Computed values

Crystal, Space group, System, Method, E_vac − EF [eV]
Ti4GaAlN2, P-6m2, "(11-20) facet, thickness t = 4.5 Å", r2SCAN, 3.64
SrInP, -, "(100) slab, thickness ≈ 7 Å, indices referred to the ordered cell, Ba substituted for the outermost Sr", BEEF-vdW, 3.52
BaMg2PtAu, I4mm, "(100) facet, thickness t = 4.4 Å", vdW-DF3-opt1, 3.03
Ca5Zn4Ga, P4/mmm, "(101) facet, thickness t = 3.5 Å", SG4, 2.98
CaLaSi2, -, "(001) film, about 13 Å thick (on the ordered crystal's own axes), with Ga for the outermost Si", r2SCAN, 4.08
Pt2NiCu5, R3m, "(11-20) surface, 5.3 Å film", PBEsol, 4.77
Ni6Zn2Ge, -, "(10-10) slab, thickness ≈ 12 Å, indices referred to the ordered cell", r2SCAN, 4.84
V2WMo2, R-3m, "(0001) facet, thickness t = 13.3 Å", r²SCAN+SOC, 3.90